Relaxed structures from a DFT study of these cases:
- an O vacancy with added NH near the interface of amorphous HfO2 on monolayer WS2
- an O vacancy near the interface of amorphous HfO2 on monolayer WS2

They can include metastable forms and reference structures, such as a clean host or a free molecule. Learned potentials proposed many of the starting structures, and made any amorphous part.

A periodic cell (H9Hf46NO95S32W16, charge +1, net moment 1 μB), relaxed in r2SCAN+rVV10:
199
Lattice="12.6808 0 0 0 10.9819 0 0 0 19.6542" pbc="T T T"
S 10.814 6.872 1.434
S 12.416 9.646 1.428
S 1.305 1.397 1.479
S 4.458 1.407 1.482
S 7.62 1.404 1.454
S 10.821 1.407 1.475
S 2.879 4.145 1.493
S 6.042 4.145 1.469
S 9.231 4.13 1.47
S 12.405 4.133 1.462
S 1.305 6.891 1.452
S 4.455 6.909 1.493
S 7.629 6.886 1.455
S 2.901 9.651 1.466
S 6.045 9.65 1.491
S 9.227 9.655 1.455
W 2.883 0.485 3.049
W 6.048 0.492 3.045
W 9.211 0.492 3.01
W 12.397 0.467 3.028
W 1.295 3.229 3.048
W 4.469 3.235 3.047
W 7.634 3.233 3.023
W 10.817 3.237 3.039
W 2.881 5.986 3.038
W 6.051 5.979 3.034
W 9.22 5.975 3.01
W 12.402 5.972 3.014
W 1.307 8.72 3.01
W 7.635 8.717 3.016
W 10.832 8.713 2.981
W 4.469 8.73 3.051
S 9.244 9.612 4.529
S 1.276 1.38 4.597
S 4.465 1.406 4.617
S 7.639 1.407 4.594
S 10.784 1.384 4.574
S 2.889 4.171 4.601
S 6.062 4.154 4.6
S 9.22 4.155 4.591
S 12.394 4.161 4.602
S 1.295 6.897 4.588
S 4.472 6.893 4.61
S 7.645 6.896 4.582
S 10.805 6.893 4.555
S 2.874 9.629 4.605
S 6.068 9.636 4.611
S 12.403 9.606 4.556
H 2.229 2.568 6.447
H 8.766 9.882 6.735
H 11.416 7.386 6.86
H 8.817 3.381 7.098
O 11.749 10.637 7.174
N 2.849 2.469 7.25
O 11.703 2.533 7.254
O 8.955 10.612 7.332
Hf 10.452 1.076 7.411
H 6.164 5.425 7.44
O 12.214 7.515 7.389
O 6.655 6.266 7.534
O 1.293 4.47 7.774
O 3.255 6.463 7.786
O 8.751 2.773 7.854
O 5.298 3.909 7.866
O 4.234 9.837 7.894
O 1.85 9.936 7.991
O 5.162 1.101 8.277
Hf 3.421 4.432 8.338
Hf 3.078 0.635 8.424
Hf 12.606 9.38 8.384
Hf 6.571 2.608 8.645
O 11.286 4.866 8.556
Hf 3.207 8.209 8.647
O 7.515 8.882 8.562
Hf 0.264 5.978 8.689
Hf 0.129 3.058 8.775
Hf 5.949 10.167 8.864
O 1.045 1.351 9.245
O 1.229 7.736 9.178
O 7.478 0.623 9.281
Hf 7.181 6.907 9.272
O 10.383 0.702 9.355
O 9.174 6.396 9.405
O 10.697 8.812 9.422
Hf 9.063 9.976 9.435
O 5.234 7.993 9.524
O 7.488 4.482 9.584
Hf 9.614 4.381 9.679
O 3.195 3.034 9.787
O 0.791 4.444 10.166
O 3.61 5.504 10.255
O 0.319 9.911 10.317
O 3.106 0.222 10.372
O 11.371 3.059 10.428
O 6.033 2.544 10.537
O 12.252 6.635 10.582
O 3.048 8.346 10.776
O 5.711 10.578 10.784
O 8.703 2.73 10.941
O 8.47 8.502 10.898
Hf 10.243 7.327 10.976
O 6.457 6.216 11.134
Hf 1.157 0.627 11.178
Hf 10.336 1.528 11.29
Hf 4.559 6.95 11.293
Hf 0.827 8.204 11.263
O 8.912 10.919 11.325
Hf 7.114 1.023 11.402
O 10.299 5.262 11.376
Hf 2.982 3.972 11.547
Hf 6.849 4.167 11.597
Hf 12.284 4.763 11.821
Hf 3.99 10.171 11.902
O 12.038 0.773 12.219
O 1.753 2.319 12.172
O 1.541 5.364 12.208
O 11.594 8.377 12.172
O 4.938 4.211 12.365
O 1.94 10.196 12.439
O 5.207 8.603 12.489
Hf 8.275 9.269 12.803
O 6.927 2.393 13.009
O 9.315 7.364 13.019
O 4.468 0.605 13.114
O 8.217 4.672 13.053
O 1.501 7.873 13.083
O 7.086 10.827 13.133
O 3.779 6.546 13.176
O 9.813 1.705 13.265
O 12.274 3.552 13.45
O 12.125 6.143 13.64
O 9.928 9.847 13.599
O 2.868 3.961 13.789
Hf 1.87 6.089 14.086
Hf 11.058 7.958 14.12
Hf 11.178 0.388 14.166
Hf 1.351 2.596 14.212
O 6.046 5.965 14.234
Hf 8.559 3.003 14.304
Hf 5.056 7.758 14.344
Hf 5.909 0.869 14.449
Hf 8.074 6.274 14.427
O 7.218 8.31 14.411
Hf 1.6 9.457 14.427
Hf 4.699 4.45 14.521
O 12.249 9.615 14.588
O 1.746 0.54 14.699
O 3.56 9.09 14.844
O 4.845 2.48 15.193
Hf 11.57 4.772 15.215
O 10 6.151 15.192
O 12.466 1.743 15.404
O 0.961 4.569 15.358
O 1.348 7.554 15.426
O 7.543 1.763 15.535
O 10.198 3.252 15.496
O 7.803 4.507 15.527
O 3.482 5.839 15.529
O 5.731 10.286 15.663
O 10.196 0.547 15.847
O 9.95 8.695 15.908
O 2.286 2.586 16.168
O 12 6.551 16.442
O 5.263 7.809 16.381
O 7.864 6.919 16.5
Hf 7.099 8.883 16.617
O 5.308 4.492 16.657
O 1.656 9.67 16.683
Hf 1.297 0.716 16.763
Hf 3.912 9.5 16.865
Hf 11.236 2.084 17.087
Hf 4.26 2.44 17.146
O 11.842 4.085 17.197
Hf 10.181 7.097 17.15
O 8.098 10.518 17.17
O 3.365 0.52 17.337
Hf 1.247 3.982 17.338
Hf 0.835 7.73 17.303
Hf 7.221 5.062 17.356
Hf 10.269 10.177 17.388
O 12.081 0.119 17.459
Hf 7.767 1.546 17.513
Hf 3.827 5.986 17.501
O 3.087 7.913 17.838
O 1.644 5.923 17.891
O 5.831 1.547 17.96
O 11.608 8.454 17.983
O 0.56 2.212 18.061
O 3.272 3.995 18.092
O 9.752 1.259 18.231
O 7.855 3.426 18.159
O 5.669 9.457 18.152
O 9.18 5.649 18.266
O 8.942 8.498 18.266
O 5.707 6.112 18.538
H 5.852 10.341 18.511
H 9.553 4.854 18.664
H 5.878 6.928 19.024
H 8.806 8.331 19.203

A periodic cell (H9Hf46NO95S32W16, charge +2), relaxed in r2SCAN+rVV10:
199
Lattice="12.6808 0 0 0 10.9819 0 0 0 19.6542" pbc="T T T"
S 1.327 1.347 1.503
S 4.476 1.355 1.511
S 7.632 1.356 1.48
S 10.84 1.356 1.495
S 2.9 4.095 1.523
S 6.057 4.099 1.495
S 9.245 4.085 1.483
S 12.429 4.086 1.486
S 1.331 6.835 1.491
S 7.644 6.841 1.475
S 10.835 6.828 1.456
S 4.471 6.853 1.53
S 2.92 9.595 1.504
S 6.057 9.601 1.524
S 9.246 9.606 1.478
S 12.439 9.594 1.458
W 9.229 0.445 3.029
W 7.651 3.19 3.041
W 9.238 5.929 3.024
W 12.414 5.92 3.04
W 1.327 8.666 3.043
W 7.653 8.669 3.039
W 10.849 8.667 3.005
W 2.901 0.438 3.08
W 6.065 0.443 3.079
W 12.416 0.419 3.052
W 1.318 3.175 3.076
W 4.484 3.18 3.079
W 10.834 3.193 3.05
W 2.901 5.93 3.081
W 6.076 5.928 3.06
W 4.484 8.674 3.086
S 1.303 1.335 4.621
S 10.804 1.345 4.585
S 4.468 1.363 4.644
S 7.663 1.366 4.612
S 2.907 4.094 4.63
S 6.089 4.106 4.623
S 9.241 4.111 4.602
S 12.403 4.109 4.62
S 1.305 6.842 4.617
S 4.5 6.837 4.641
S 7.671 6.847 4.603
S 10.817 6.845 4.573
S 2.892 9.575 4.635
S 6.09 9.584 4.636
S 9.263 9.569 4.551
S 12.417 9.561 4.579
H 1.952 2.645 6.668
H 8.759 9.896 6.75
H 11.332 7.409 6.941
H 8.844 3.402 7.108
N 2.799 2.493 7.223
O 11.739 2.529 7.24
O 11.746 10.636 7.157
O 8.959 10.642 7.323
Hf 10.465 1.089 7.428
H 6.185 5.437 7.443
O 12.181 7.527 7.384
O 6.666 6.285 7.522
O 3.289 6.5 7.723
O 5.311 3.927 7.832
O 1.289 4.515 7.764
O 8.772 2.785 7.856
O 4.237 9.855 7.875
O 1.849 9.952 7.973
O 5.161 1.121 8.266
Hf 3.439 4.479 8.274
Hf 3.074 0.66 8.402
Hf 12.61 9.392 8.382
O 7.512 8.907 8.545
Hf 6.573 2.624 8.642
O 11.278 4.862 8.551
Hf 3.216 8.226 8.631
Hf 0.238 5.996 8.681
Hf 0.143 3.068 8.78
Hf 5.946 10.192 8.857
O 1.234 7.738 9.149
O 1.024 1.345 9.246
O 7.479 0.648 9.271
Hf 7.18 6.937 9.266
O 10.4 0.705 9.361
O 9.168 6.404 9.402
O 10.69 8.823 9.414
Hf 9.06 9.992 9.434
O 5.228 8.01 9.516
O 7.481 4.487 9.578
O 3.166 3.043 9.695
Hf 9.604 4.388 9.683
O 0.804 4.446 10.169
O 3.607 5.504 10.197
O 3.106 0.23 10.35
O 0.321 9.902 10.316
O 11.372 3.069 10.423
O 6.019 2.559 10.528
O 12.241 6.643 10.566
O 3.04 8.34 10.766
O 5.718 10.596 10.777
O 8.7 2.737 10.937
O 8.459 8.515 10.886
Hf 10.233 7.341 10.973
O 6.452 6.234 11.117
Hf 1.152 0.621 11.175
Hf 10.338 1.54 11.294
Hf 4.547 6.944 11.285
Hf 0.83 8.193 11.253
O 8.91 10.933 11.319
Hf 7.115 1.046 11.398
O 10.296 5.273 11.376
Hf 2.93 3.99 11.5
Hf 6.827 4.187 11.588
Hf 12.275 4.777 11.816
Hf 3.994 10.18 11.883
O 1.749 2.332 12.142
O 12.039 0.779 12.221
O 1.541 5.413 12.176
O 11.593 8.379 12.165
O 4.9 4.254 12.32
O 1.951 10.207 12.433
O 5.206 8.606 12.468
Hf 8.269 9.287 12.796
O 6.906 2.42 13.001
O 8.203 4.69 13.042
O 9.307 7.38 13.01
O 4.465 0.608 13.103
O 1.49 7.891 13.081
O 7.088 10.851 13.13
O 3.771 6.567 13.176
O 9.809 1.718 13.264
O 12.277 3.564 13.436
O 12.126 6.151 13.63
O 9.926 9.858 13.594
O 2.845 3.984 13.747
Hf 1.858 6.104 14.078
Hf 11.055 7.972 14.113
Hf 11.173 0.398 14.167
Hf 1.348 2.606 14.198
O 6.037 5.977 14.223
Hf 8.552 3.023 14.293
Hf 5.055 7.779 14.332
Hf 5.899 0.886 14.44
Hf 8.068 6.288 14.417
O 7.212 8.327 14.403
Hf 1.6 9.473 14.419
Hf 4.679 4.469 14.493
O 12.246 9.626 14.588
O 1.742 0.557 14.688
O 3.561 9.108 14.838
O 4.835 2.504 15.173
Hf 11.565 4.787 15.208
O 9.994 6.169 15.181
O 0.953 4.581 15.348
O 12.463 1.759 15.4
O 1.359 7.568 15.421
O 7.537 1.781 15.522
O 10.193 3.268 15.488
O 7.806 4.526 15.524
O 3.464 5.832 15.522
O 5.73 10.305 15.663
O 10.189 0.565 15.85
O 9.941 8.716 15.909
O 2.286 2.606 16.154
O 11.994 6.578 16.421
O 5.259 7.822 16.374
O 7.858 6.937 16.496
O 5.303 4.508 16.649
Hf 7.097 8.904 16.607
O 1.656 9.687 16.677
Hf 1.296 0.734 16.756
Hf 3.909 9.515 16.859
Hf 11.234 2.102 17.082
Hf 4.258 2.463 17.132
Hf 10.174 7.112 17.141
O 11.838 4.105 17.193
O 8.094 10.537 17.181
O 3.364 0.539 17.329
Hf 1.244 4 17.327
Hf 7.211 5.08 17.347
Hf 0.831 7.747 17.291
Hf 10.266 10.192 17.386
O 12.078 0.136 17.46
Hf 7.766 1.569 17.497
Hf 3.822 6 17.489
O 3.087 7.928 17.839
O 1.635 5.94 17.89
O 5.83 1.569 17.952
O 11.605 8.463 17.986
O 0.563 2.231 18.058
O 3.268 4.011 18.093
O 9.75 1.286 18.237
O 7.844 3.447 18.164
O 5.668 9.471 18.155
O 9.177 5.669 18.273
O 8.94 8.511 18.268
O 5.698 6.138 18.546
H 5.854 10.364 18.492
H 9.551 4.853 18.625
H 5.865 6.999 18.95
H 8.804 8.318 19.2

A periodic cell (H9Hf46NO95S32W16, charge +3, net moment 1 μB), relaxed in r2SCAN+rVV10:
199
Lattice="12.6808 0 0 0 10.9819 0 0 0 19.6542" pbc="T T T"
S 11.331 7.04 1.55
S 8.113 1.564 1.584
S 11.359 1.553 1.629
S 0.252 4.285 1.639
S 6.519 4.309 1.623
S 9.74 4.276 1.583
S 8.106 7.048 1.574
S 1.821 7.061 1.631
S 0.256 9.85 1.611
S 6.526 9.822 1.617
S 9.733 9.812 1.554
S 4.934 1.583 1.682
S 3.372 4.31 1.712
S 4.939 7.085 1.668
S 3.394 9.835 1.654
S 1.819 1.586 1.775
W 9.719 0.651 3.133
W 8.134 3.395 3.148
W 9.718 6.137 3.108
W 8.136 8.885 3.131
W 11.332 8.883 3.109
W 6.56 0.655 3.193
W 4.983 3.413 3.246
W 11.324 3.399 3.183
W 0.213 6.137 3.166
W 6.55 6.149 3.179
W 3.382 6.163 3.241
W 1.816 8.897 3.192
W 4.973 8.906 3.22
W 0.209 0.633 3.263
W 3.402 0.633 3.294
W 1.787 3.432 3.31
S 11.273 7.056 4.65
S 9.744 9.773 4.646
S 8.156 1.576 4.72
S 11.253 1.56 4.737
S 9.716 4.328 4.708
S 8.161 7.064 4.704
S 0.205 9.751 4.739
S 5.02 1.569 4.802
S 6.602 4.334 4.755
S 0.156 4.355 4.791
S 3.413 4.359 4.837
S 1.766 7.072 4.766
S 4.996 7.073 4.78
S 3.382 9.765 4.808
S 6.594 9.801 4.752
S 1.911 1.621 4.938
N 2.086 1.69 6.505
H 8.93 10.081 6.701
H 4.731 2.751 7.115
H 8.907 3.308 7.16
H 11.008 7.321 7.153
O 11.758 10.625 7.237
O 3.324 6.769 7.446
O 11.933 7.432 7.406
O 9.007 10.76 7.379
O 11.93 2.594 7.461
O 5.173 3.528 7.5
Hf 10.611 1.165 7.605
O 1.549 4.785 7.592
H 6.299 5.272 7.55
O 4.136 9.726 7.817
O 8.855 2.736 7.946
O 1.739 9.713 7.931
O 5.803 5.981 7.977
Hf 3.617 4.939 8.116
O 5.012 1.022 8.2
Hf 2.953 0.399 8.253
Hf 0.974 2.917 8.328
O 10.889 4.968 8.392
Hf 12.468 9.226 8.388
O 7.371 8.89 8.451
Hf 12.663 5.802 8.577
Hf 6.566 2.416 8.74
Hf 3.061 8.198 8.695
Hf 5.8 10.116 8.866
O 1.109 7.495 9.073
O 7.345 0.592 9.232
O 1.084 1.11 9.166
O 2.949 3.157 9.229
Hf 6.957 7.007 9.34
O 8.855 6.345 9.375
O 10.522 8.751 9.375
Hf 8.933 9.973 9.404
O 10.357 0.613 9.466
O 7.267 4.283 9.499
Hf 9.446 4.335 9.608
O 5.099 8.071 9.608
O 0.539 4.148 9.909
O 3.483 5.586 9.987
O 3.059 10.958 10.21
O 0.257 9.681 10.309
O 12.033 6.463 10.443
O 5.767 2.442 10.521
O 10.968 3.141 10.569
O 2.873 8.165 10.844
O 8.241 8.454 10.823
O 5.67 10.51 10.798
O 8.379 2.568 10.947
Hf 10.024 7.278 10.928
Hf 1.026 0.453 11.124
O 6.349 6.189 11.108
Hf 0.678 7.9 11.19
Hf 10.164 1.507 11.325
Hf 2.69 3.933 11.265
O 8.711 10.853 11.303
O 10.069 5.278 11.354
Hf 4.404 6.806 11.391
Hf 6.944 1.002 11.495
Hf 6.643 4.109 11.537
Hf 12.027 4.623 11.656
Hf 3.902 10.06 11.837
O 1.382 5.402 11.903
O 1.671 2.251 11.95
O 4.635 4.402 12.075
O 11.438 8.213 12.091
O 11.921 0.712 12.164
O 5.11 8.494 12.447
O 1.911 10.204 12.434
Hf 8.107 9.235 12.77
O 4.415 0.515 13.024
O 6.639 2.428 13.02
O 8.01 4.623 12.998
O 9.116 7.333 12.966
O 1.296 7.835 13.036
O 3.578 6.549 13.242
O 7.021 10.845 13.234
O 9.638 1.638 13.277
O 12.168 3.484 13.314
O 9.806 9.766 13.518
O 2.647 3.951 13.564
O 12.007 6.052 13.557
Hf 1.633 6.01 13.978
Hf 11.036 0.309 14.14
Hf 1.205 2.534 14.101
Hf 10.901 7.881 14.066
O 5.846 5.908 14.168
Hf 8.368 2.975 14.277
Hf 4.459 4.432 14.444
Hf 7.893 6.228 14.381
Hf 4.926 7.756 14.356
O 7.052 8.265 14.4
Hf 1.467 9.403 14.367
Hf 5.718 0.819 14.479
O 12.105 9.529 14.541
O 1.577 0.501 14.627
O 3.426 9.076 14.812
O 4.629 2.459 15.11
Hf 11.403 4.721 15.137
O 9.828 6.106 15.108
O 12.304 1.718 15.325
O 0.779 4.492 15.262
O 10.029 3.217 15.432
O 1.284 7.473 15.362
O 7.366 1.733 15.511
O 7.648 4.479 15.498
O 3.21 5.64 15.511
O 5.564 10.203 15.673
O 10.04 0.492 15.804
O 9.768 8.659 15.873
O 2.13 2.56 16.068
O 11.831 6.568 16.278
O 5.079 7.717 16.381
O 7.701 6.877 16.48
O 5.136 4.451 16.591
Hf 6.945 8.838 16.638
O 1.505 9.627 16.612
Hf 1.144 0.684 16.69
Hf 3.743 9.456 16.852
Hf 11.083 2.048 17.027
Hf 4.09 2.429 17.092
O 11.678 4.072 17.125
Hf 10.02 7.059 17.089
Hf 0.68 7.688 17.216
O 7.94 10.477 17.162
O 3.202 0.49 17.28
Hf 1.084 3.948 17.254
Hf 7.049 5.02 17.331
O 11.938 0.076 17.39
Hf 10.124 10.134 17.361
Hf 7.616 1.513 17.48
Hf 3.645 5.931 17.454
O 1.445 5.883 17.841
O 2.909 7.864 17.811
O 5.669 1.529 17.891
O 11.461 8.391 17.931
O 0.403 2.183 17.984
O 7.708 3.392 18.134
O 3.086 3.946 18.07
O 9.621 1.224 18.195
O 9.02 5.628 18.247
O 5.502 9.376 18.174
O 8.812 8.471 18.27
O 5.504 6.001 18.55
H 5.695 10.25 18.549
H 9.4 4.825 18.622
H 5.657 6.816 19.047
H 8.704 8.215 19.193

A periodic cell (H9Hf46NO95S32W16, charge +4), relaxed in r2SCAN+rVV10:
199
Lattice="12.6808 0 0 0 10.9819 0 0 0 19.6542" pbc="T T T"
S 10.949 6.952 1.444
S 1.445 1.482 1.517
S 4.59 1.488 1.518
S 7.752 1.481 1.473
S 10.958 1.482 1.491
S 3.015 4.226 1.541
S 6.167 4.224 1.494
S 9.36 4.202 1.477
S 12.549 4.207 1.491
S 1.448 6.966 1.492
S 4.582 6.987 1.528
S 7.751 6.965 1.464
S 3.032 9.729 1.504
S 6.172 9.73 1.514
S 9.365 9.735 1.461
S 12.556 9.728 1.452
W 9.349 0.571 3.02
W 7.767 3.312 3.031
W 10.947 3.312 3.047
W 9.346 6.05 3.005
W 12.527 6.049 3.029
W 6.183 6.061 3.049
W 1.435 8.799 3.04
W 7.771 8.799 3.022
W 10.965 8.795 2.989
W 3.015 0.567 3.081
W 6.185 0.57 3.066
W 12.532 0.554 3.053
W 1.432 3.304 3.087
W 4.601 3.313 3.081
W 3.017 6.063 3.083
W 4.6 8.808 3.078
S 10.921 6.964 4.542
S 9.379 9.696 4.534
S 1.418 1.465 4.64
S 4.604 1.48 4.638
S 7.781 1.488 4.602
S 10.919 1.47 4.593
S 6.21 4.237 4.608
S 9.352 4.236 4.59
S 12.513 4.237 4.615
S 1.414 6.974 4.61
S 4.617 6.974 4.633
S 7.785 6.976 4.583
S 3.008 9.706 4.625
S 6.212 9.714 4.621
S 12.525 9.694 4.569
S 3.02 4.233 4.651
H 8.847 9.984 6.737
H 11.181 7.956 6.788
H 4.823 3.05 7.089
H 8.925 3.383 7.184
O 12.036 7.819 7.213
O 11.806 10.669 7.156
H 6.28 5.393 7.28
O 11.919 2.533 7.364
O 9.043 10.679 7.371
Hf 10.581 1.132 7.521
O 6.607 6.268 7.519
O 5.215 3.749 7.646
O 3.434 6.6 7.596
N 2.586 2.61 7.659
O 8.86 2.755 7.923
O 4.244 9.82 7.856
O 1.87 9.889 7.931
O 1.265 4.874 8.055
O 5.171 1.095 8.216
Hf 3.332 4.743 8.201
Hf 3.071 0.578 8.392
O 11.005 4.881 8.405
Hf 12.463 6.16 8.387
O 7.504 8.889 8.521
Hf 12.642 9.504 8.496
Hf 3.148 8.257 8.614
Hf 0.627 2.921 8.678
Hf 6.666 2.475 8.755
Hf 5.947 10.155 8.848
O 1.122 7.684 8.982
O 2.971 2.731 9.104
O 7.476 0.633 9.26
O 0.937 1.025 9.271
Hf 7.106 6.942 9.267
O 10.47 0.597 9.419
O 9.04 6.331 9.447
O 10.684 8.74 9.444
Hf 9.074 9.941 9.444
O 7.352 4.355 9.543
O 5.181 7.988 9.531
Hf 9.52 4.315 9.682
O 3.594 5.238 10.136
O 3.153 0.105 10.313
O 11.178 3.113 10.448
O 12.183 6.385 10.38
O 0.923 3.702 10.542
O 0.416 9.693 10.483
O 5.911 2.455 10.56
O 2.946 8.146 10.709
O 5.797 10.484 10.781
O 8.565 2.62 10.921
O 8.407 8.454 10.881
Hf 10.137 7.249 10.989
O 6.376 6.156 11.083
Hf 0.809 7.845 11.202
Hf 1.165 0.491 11.258
Hf 10.309 1.515 11.294
Hf 4.483 6.862 11.284
O 8.861 10.876 11.315
O 10.224 5.223 11.413
Hf 7.076 0.992 11.493
Hf 2.737 3.952 11.65
Hf 6.733 4.115 11.609
Hf 12.187 4.608 11.751
Hf 4.047 10.148 11.899
O 1.458 5.539 12.019
O 11.597 8.125 12.121
O 12.044 0.766 12.215
O 1.999 2.111 12.293
O 4.817 4.19 12.345
O 5.144 8.493 12.45
O 2.107 10.237 12.537
Hf 8.247 9.237 12.798
O 4.641 0.613 12.991
O 6.873 2.397 13.04
O 8.133 4.652 13.034
O 9.261 7.335 13.02
O 1.456 7.895 13.061
O 3.705 6.492 13.156
O 7.152 10.829 13.238
O 9.785 1.685 13.26
O 12.343 3.499 13.402
O 9.954 9.781 13.525
O 2.693 4.063 13.722
O 12.16 6.084 13.688
Hf 1.737 6.089 14.067
Hf 11.041 7.91 14.103
Hf 11.136 0.348 14.169
O 5.991 5.903 14.233
Hf 1.345 2.509 14.259
Hf 8.531 3.005 14.3
Hf 4.99 7.695 14.348
Hf 8.03 6.251 14.424
O 7.147 8.274 14.393
Hf 1.592 9.439 14.429
Hf 5.899 0.873 14.501
Hf 4.604 4.45 14.497
O 12.231 9.579 14.548
O 1.749 0.5 14.767
O 3.548 9.063 14.863
O 4.741 2.467 15.155
Hf 11.548 4.753 15.248
O 9.977 6.143 15.169
O 12.438 1.698 15.403
O 0.917 4.545 15.405
O 1.317 7.534 15.427
O 7.513 1.779 15.55
O 10.189 3.225 15.475
O 7.81 4.5 15.541
O 3.418 5.834 15.513
O 5.685 10.29 15.71
O 10.156 0.515 15.846
O 9.921 8.686 15.903
O 2.25 2.572 16.184
O 5.231 7.776 16.382
O 11.961 6.525 16.459
O 7.829 6.907 16.496
O 5.264 4.468 16.635
Hf 7.061 8.871 16.605
O 1.63 9.634 16.71
Hf 1.271 0.676 16.809
Hf 3.884 9.478 16.885
Hf 11.207 2.054 17.088
Hf 4.221 2.431 17.147
Hf 10.136 7.082 17.14
O 11.792 4.055 17.231
O 8.059 10.507 17.185
Hf 0.798 7.708 17.31
O 3.332 0.502 17.376
Hf 1.201 3.967 17.368
Hf 7.176 5.048 17.352
Hf 10.229 10.15 17.395
O 12.042 0.09 17.472
Hf 7.739 1.54 17.523
Hf 3.786 5.967 17.49
O 1.604 5.906 17.921
O 3.064 7.885 17.861
O 5.8 1.542 17.96
O 11.572 8.429 17.997
O 0.525 2.185 18.087
O 3.239 3.976 18.113
O 9.724 1.248 18.247
O 7.81 3.422 18.186
O 5.649 9.398 18.184
O 9.139 5.645 18.281
O 8.91 8.484 18.279
H 5.847 10.284 18.527
H 9.524 4.821 18.602
O 5.66 6.107 18.553
H 5.821 7.001 18.886
H 8.761 8.242 19.197
